DFT results

In-Ga-O in the amorphous phase (In:Ga at. ratio 1:5), O atom (bonded to 4 Ga; 2.68 Å from the defect) at an O vacancy (charge 0; the missing O was bonded to 1 In and 2 Ga; nearest metals Ga at 1.4 Å, In at 2.0 Å, Ga at 2.7 Å, Ga at 2.9 Å and Ga at 3.3 Å)
functional: r²SCAN
remark: not checked against measurements; a learned potential made the glass; with the core hole its sign may differ
O 1s binding energy shift in the initial-state approximation, relative to the O mean in the pristine film: 0.15 eV
ΔEB(O 1s, initial state) with respect to the same site in the defect-free cell: 0.12 eV

amorphous Ga-Zn oxide (Ga:Zn = 1:5), O vacancy (charge 0)
functional: r²SCAN
remark: not checked against measurements; a learned potential made the glass; with the core hole its sign may differ; some sites include a lasting rearrangement of the glass
initial-state O 1s ⟨EB(with defect) − EB(without defect)⟩ over the same O atoms within 4 Å of the defect (average of 28 sites): -0.01 eV
O 1s core-level shift ΔEB in the initial-state approximation, averaged over all O within 4 Å of the defect and referenced to those atoms without the defect (lowest value among 28 sites): -0.18 eV
initial-state O 1s BE shift (avg. over O within 4 Å of the defect vs. same atoms without it, max. of 28 sites): 0.14 eV
scatter (1σ) of the initial-state O 1s binding-energy shift among 28 sites, each averaged over the O within 4 Å of the defect, relative to the same atoms without it: 0.09 eV

InGaZnO4 with an amorphous structure, O atom (bonded to 2 In, 1 Ga and 1 Zn; 2.93 Å from the defect) at an O vacancy (charge +2; the missing O was bonded to 3 In; nearest metals In at 2.1 Å, In at 2.2 Å, In at 2.4 Å, Ga at 3.2 Å and In at 3.3 Å)
functional: r²SCAN
remark: not checked against measurements; a learned potential made the glass; without the cell's charged background, about 0.2 eV higher per unit of positive charge; with the core hole its sign may differ
O 1s binding energy shift in the initial-state approximation, relative to the O mean in the pristine film: 0.21 eV
ΔEB(O 1s, initial state) with respect to the same site in the defect-free cell: 0.20 eV

Ga-Zn-O in the amorphous phase (Ga:Zn at. ratio 1:1), O atom (bonded to 2 Ga and 1 Zn; 2.71 Å from the defect) at an O vacancy holding one H (charge -1; as H on metal; the missing O was bonded to 2 Ga and 1 Zn; nearest metals Ga at 1.2 Å, Ga at 1.7 Å, Zn at 2.7 Å, Ga at 3.5 Å and Zn at 3.6 Å)
functional: r²SCAN
remark: not checked against measurements; a learned potential made the glass; metals trap two of the electrons; without the cell's charged background, about 0.2 eV higher per unit of positive charge; with the core hole its sign may differ
O 1s binding energy shift in the initial-state approximation, relative to the O mean in the pristine film: -0.16 eV
ΔEB(O 1s, initial state) with respect to the same site in the defect-free cell: -0.26 eV

Ga-Zn-O in the amorphous phase (Ga:Zn at. ratio 5:1), O atom (bonded to 3 Ga and 1 Zn; 3.33 Å from the defect) at interstitial H (charge +1; as a hydroxyl; nearest metals Ga at 2.3 Å, Zn at 2.4 Å, Zn at 2.8 Å, Ga at 3.0 Å and Ga at 3.3 Å)
functional: r²SCAN
remark: not checked against measurements; a learned potential made the glass; without the cell's charged background, about 0.2 eV higher per unit of positive charge; with the core hole its sign may differ
O 1s binding energy shift in the initial-state approximation, relative to the O mean in the pristine film: 0.68 eV
ΔEB(O 1s, initial state) with respect to the same site in the defect-free cell: 0.23 eV

amorphous In-Zn oxide (In:Zn = 1:1), O atom (bonded to 1 In and 2 Zn; to 2 In and 2 Zn without the defect; 3.62 Å from the defect) at interstitial H (charge -1; as H on metal; nearest metals In at 1.9 Å, Zn at 2.0 Å, In at 2.2 Å, In at 3.0 Å and In at 3.4 Å)
functional: r²SCAN
remark: not checked against measurements; a learned potential made the glass; usually not the lowest form at this charge; includes a lasting rearrangement of the glass; without the cell's charged background, about 0.2 eV higher per unit of positive charge; with the core hole its sign may differ
O 1s binding energy shift in the initial-state approximation, relative to the O mean in the pristine film: -0.01 eV
ΔEB(O 1s, initial state) with respect to the same site in the defect-free cell: -0.23 eV

amorphous In-Zn oxide (In:Zn = 1:2), O atom (bonded to 1 In and 2 Zn; to 1 In and 3 Zn without the defect; 3.88 Å from the defect) at interstitial H (charge +1; as a hydroxyl; nearest metals Zn at 2.4 Å, Zn at 2.5 Å, Zn at 2.5 Å, In at 2.6 Å and Zn at 2.6 Å)
functional: r²SCAN
remark: not checked against measurements; a learned potential made the glass; without the cell's charged background, about 0.2 eV higher per unit of positive charge; with the core hole its sign may differ
O 1s binding energy shift in the initial-state approximation, relative to the O mean in the pristine film: -0.80 eV
ΔEB(O 1s, initial state) with respect to the same site in the defect-free cell: 0.05 eV

amorphous In-Ga-Zn oxide (In:Ga:Zn = 3:1:1), O atom (bonded to 3 In and 1 Zn; 3.39 Å from the defect) at interstitial H (charge -1; as a hydroxyl; nearest metals Zn at 2.5 Å, In at 2.6 Å, In at 2.6 Å, Ga at 2.6 Å and In at 2.9 Å)
functional: r²SCAN
remark: not checked against measurements; a learned potential made the glass; metals trap two of the electrons, and in HSE06 such forms are almost never as stable as charge +1; includes a lasting rearrangement of the glass; without the cell's charged background, about 0.2 eV higher per unit of positive charge; with the core hole its sign may differ
O 1s binding energy shift in the initial-state approximation, relative to the O mean in the pristine film: -0.36 eV
ΔEB(O 1s, initial state) with respect to the same site in the defect-free cell: -0.41 eV

amorphous In-Ga-Zn oxide (In:Ga:Zn = 2:1:2), O atom (bonded to 1 In and 3 Zn; 2.86 Å from the defect) at an O vacancy holding one H (charge -1; as H on metal; the missing O was bonded to 1 In, 1 Ga and 1 Zn; nearest metals Ga at 1.8 Å, Zn at 1.9 Å, Zn at 2.5 Å, In at 2.7 Å and Ga at 3.6 Å)
functional: r²SCAN
remark: not checked against measurements; a learned potential made the glass; it may ionize in a larger cell; metals trap two of the electrons, and in HSE06 such forms are almost never as stable as charge +1; without the cell's charged background, about 0.2 eV higher per unit of positive charge; with the core hole its sign may differ
O 1s binding energy shift in the initial-state approximation, relative to the O mean in the pristine film: 0.01 eV
ΔEB(O 1s, initial state) with respect to the same site in the defect-free cell: -0.17 eV

amorphous In-Ga-Zn-O (In:Ga:Zn = 4:1:1), O atom (bonded to 3 In; 2.72 Å from the defect) at an O vacancy holding two H (charge 0; as two H on metals; the missing O was bonded to 4 In; nearest metals In at 2.1 Å, In at 2.2 Å, In at 2.3 Å, In at 2.4 Å and Ga at 3.2 Å)
functional: r²SCAN
remark: not checked against measurements; a learned potential made the glass; with the core hole its sign may differ
O 1s binding energy shift in the initial-state approximation, relative to the O mean in the pristine film: 0.02 eV
ΔEB(O 1s, initial state) with respect to the same site in the defect-free cell: -0.11 eV

Ga-Zn-O in the amorphous phase (Ga:Zn at. ratio 1:2), O atom (bonded to 5 Zn; to 4 Zn without the defect; 2.90 Å from the defect) at interstitial H (charge -1; as H on metal; nearest metals Zn at 1.6 Å, Zn at 2.0 Å, Zn at 2.4 Å, Ga at 2.5 Å and Ga at 2.9 Å)
functional: r²SCAN
remark: not checked against measurements; a learned potential made the glass; usually not the lowest form at this charge; includes a lasting rearrangement of the glass; without the cell's charged background, about 0.2 eV higher per unit of positive charge; with the core hole its sign may differ
O 1s binding energy shift in the initial-state approximation, relative to the O mean in the pristine film: -0.44 eV
ΔEB(O 1s, initial state) with respect to the same site in the defect-free cell: 0.02 eV

In-Zn-O in the amorphous phase (In:Zn at. ratio 2:1), O atom (of a hydroxyl; neighbours Zn at 1.96 Å (which has 4 O), In at 2.18 Å (6 O); H at 0.979 Å; 0.98 Å from the defect) at interstitial H (charge +1; as a hydroxyl; nearest metals Zn at 2.4 Å, Zn at 2.5 Å, In at 2.6 Å, Zn at 2.6 Å and Zn at 3.0 Å)
functional: r²SCAN
remark: not checked against measurements; a learned potential made the glass; without the cell's charged background, about 0.2 eV higher per unit of positive charge; with the core hole its sign may differ
O 1s binding energy shift in the initial-state approximation, relative to the O mean in the pristine film: 0.64 eV
ΔEB(O 1s, initial state) with respect to the same site in the defect-free cell: 0.50 eV

In-Zn-O in the amorphous phase (In:Zn at. ratio 1:5), O atom (bonded to 5 Zn; to 4 Zn without the defect; 3.53 Å from the defect) at an O vacancy with one H 4.0 Å away (charge -1; as H on metal; the missing O was bonded to 4 Zn; the metals nearest to the vacant site are In at 1.9 Å, Zn at 2.0 Å, Zn at 2.0 Å, Zn at 2.0 Å and In at 3.2 Å)
functional: r²SCAN
remark: not checked against measurements; a learned potential made the glass; it may ionize in a larger cell; metals trap two of the electrons, and in HSE06 such forms are almost never as stable as charge +1; without the cell's charged background, about 0.2 eV higher per unit of positive charge; with the core hole its sign may differ
O 1s binding energy shift in the initial-state approximation, relative to the O mean in the pristine film: -0.27 eV
ΔEB(O 1s, initial state) with respect to the same site in the defect-free cell: -0.33 eV

amorphous In-Ga-Zn-O (In:Ga:Zn = 1:4:1), O atom (bonded to 1 In and 2 Ga; 3.44 Å from the defect) at an O vacancy holding one H (charge -1; as H on metal; the missing O was bonded to 3 Ga; nearest metals Ga at 1.7 Å, Ga at 1.7 Å, Ga at 1.7 Å, Ga at 3.5 Å and Ga at 3.7 Å)
functional: r²SCAN
remark: not checked against measurements; a learned potential made the glass; metals trap two of the electrons, and in HSE06 such forms are almost never as stable as charge +1; without the cell's charged background, about 0.2 eV higher per unit of positive charge; with the core hole its sign may differ
O 1s binding energy shift in the initial-state approximation, relative to the O mean in the pristine film: -0.34 eV
ΔEB(O 1s, initial state) with respect to the same site in the defect-free cell: 0.15 eV

In-Ga-O in the amorphous phase (In:Ga at. ratio 1:2), O atom (bonded to 1 In and 2 Ga; 2.90 Å from the defect) at interstitial H (charge -1; as H on metal; nearest metals In at 1.8 Å, In at 1.9 Å, Ga at 2.6 Å, Ga at 3.0 Å and Ga at 3.1 Å)
functional: r²SCAN
remark: not checked against measurements; a learned potential made the glass; usually not the lowest form at this charge; includes a lasting rearrangement of the glass; without the cell's charged background, about 0.2 eV higher per unit of positive charge; with the core hole its sign may differ
O 1s binding energy shift in the initial-state approximation, relative to the O mean in the pristine film: 0.06 eV
ΔEB(O 1s, initial state) with respect to the same site in the defect-free cell: -0.07 eV

In-Zn-O in the amorphous phase (In:Zn at. ratio 5:1), O atom (bonded to 2 In and 2 Zn; 2.90 Å from the defect) at an O vacancy (charge +2; the missing O was bonded to 1 In and 2 Zn; nearest metals In at 2.2 Å, Zn at 2.3 Å, Zn at 2.5 Å, In at 3.2 Å and In at 3.7 Å)
functional: r²SCAN
remark: not checked against measurements; a learned potential made the glass; without the cell's charged background, about 0.2 eV higher per unit of positive charge; with the core hole its sign may differ
O 1s binding energy shift in the initial-state approximation, relative to the O mean in the pristine film: -0.06 eV
ΔEB(O 1s, initial state) with respect to the same site in the defect-free cell: 0.20 eV

amorphous In-Ga-Zn-O (In:Ga:Zn = 3:1:2), O atom (bonded to 2 In and 2 Zn; 2.48 Å from the defect) at interstitial H (charge +1; as a hydroxyl; nearest metals In at 2.5 Å, Ga at 2.5 Å, In at 2.6 Å, In at 2.7 Å and Zn at 2.8 Å)
functional: r²SCAN
remark: not checked against measurements; a learned potential made the glass; without the cell's charged background, about 0.2 eV higher per unit of positive charge; with the core hole its sign may differ
O 1s binding energy shift in the initial-state approximation, relative to the O mean in the pristine film: -0.45 eV
ΔEB(O 1s, initial state) with respect to the same site in the defect-free cell: 0.02 eV

amorphous In-Ga-Zn-O (In:Ga:Zn = 10:1:1), O atom (bonded to 3 In; 3.67 Å from the defect) at an O vacancy (charge 0; the missing O was bonded to 4 In; nearest metals In at 1.8 Å, In at 2.0 Å, In at 2.4 Å, In at 2.7 Å and In at 3.9 Å)
functional: r²SCAN
remark: not checked against measurements; a learned potential made the glass; with the core hole its sign may differ
O 1s binding energy shift in the initial-state approximation, relative to the O mean in the pristine film: -0.41 eV
ΔEB(O 1s, initial state) with respect to the same site in the defect-free cell: -0.01 eV

amorphous Ga-Zn oxide (Ga:Zn = 2:1), O atom (bonded to 3 Ga; 3.26 Å from the defect) at interstitial H (charge +1; as a hydroxyl; nearest metals Zn at 2.3 Å, Ga at 2.4 Å, Zn at 2.8 Å, Ga at 3.0 Å and Ga at 3.1 Å)
functional: r²SCAN
remark: not checked against measurements; a learned potential made the glass; without the cell's charged background, about 0.2 eV higher per unit of positive charge; with the core hole its sign may differ
O 1s binding energy shift in the initial-state approximation, relative to the O mean in the pristine film: 0.03 eV
ΔEB(O 1s, initial state) with respect to the same site in the defect-free cell: 0.05 eV

amorphous In-Ga-Zn-O (In:Ga:Zn = 1:3:6), O atom (bonded to 1 Ga and 2 Zn; 3.53 Å from the defect) at an O vacancy holding one H (charge -1; as H on metal; the missing O was bonded to 1 Ga and 3 Zn; nearest metals Zn at 1.9 Å, Zn at 2.0 Å, Ga at 2.1 Å, Zn at 2.7 Å and Ga at 2.8 Å)
functional: r²SCAN
remark: not checked against measurements; a learned potential made the glass; metals trap two of the electrons, and in HSE06 such forms are almost never as stable as charge +1; without the cell's charged background, about 0.2 eV higher per unit of positive charge; with the core hole its sign may differ
O 1s binding energy shift in the initial-state approximation, relative to the O mean in the pristine film: -0.07 eV
ΔEB(O 1s, initial state) with respect to the same site in the defect-free cell: -0.27 eV

In-Ga-O in the amorphous phase (In:Ga at. ratio 3:1), O atom (bonded to 3 In and 1 Ga; 3.19 Å from the defect) at an O vacancy (charge 0; the missing O was bonded to 4 In; nearest metals In at 1.8 Å, In at 2.0 Å, In at 2.4 Å, In at 2.6 Å and In at 3.3 Å)
functional: r²SCAN
remark: not checked against measurements; a learned potential made the glass; it may ionize in a larger cell; with the core hole its sign may differ
O 1s binding energy shift in the initial-state approximation, relative to the O mean in the pristine film: 0.07 eV
ΔEB(O 1s, initial state) with respect to the same site in the defect-free cell: 0.04 eV

In-Ga-O in the amorphous phase (In:Ga at. ratio 2:1), O atom (neighbours In at 2.16 Å (which has 5 O), In at 2.21 Å (6 O), In at 2.22 Å (6 O), In at 2.31 Å (5 O)), pristine structure from quench run 3
functional: r²SCAN
remark: not checked against measurements; a learned potential made the glass
O 1s binding energy shift in the initial-state approximation, relative to the O mean in the pristine film: 0.11 eV

amorphous In-Ga-Zn-O (In:Ga:Zn = 1:3:2), O atom (bonded to 2 In and 1 Ga; 2.73 Å from the defect) at an O vacancy (charge 0; the missing O was bonded to 2 Ga and 1 Zn; nearest metals Ga at 1.5 Å, Ga at 1.5 Å, Zn at 2.0 Å, Ga at 2.9 Å and Zn at 3.5 Å)
functional: r²SCAN
remark: not checked against measurements; a learned potential made the glass; with the core hole its sign may differ
O 1s binding energy shift in the initial-state approximation, relative to the O mean in the pristine film: -0.54 eV
ΔEB(O 1s, initial state) with respect to the same site in the defect-free cell: -0.08 eV

amorphous In-Ga-Zn-O (In:Ga:Zn = 5:1:3), O atom (bonded to 2 In and 1 Ga; 3.39 Å from the defect) at an O vacancy (charge +2; the missing O was bonded to 2 In and 2 Zn; nearest metals In at 2.3 Å, In at 2.5 Å, Zn at 2.5 Å, Zn at 2.7 Å and Zn at 2.8 Å)
functional: r²SCAN
remark: not checked against measurements; a learned potential made the glass; includes a lasting rearrangement of the glass; without the cell's charged background, about 0.2 eV higher per unit of positive charge; with the core hole its sign may differ
O 1s binding energy shift in the initial-state approximation, relative to the O mean in the pristine film: -0.01 eV
ΔEB(O 1s, initial state) with respect to the same site in the defect-free cell: 0.29 eV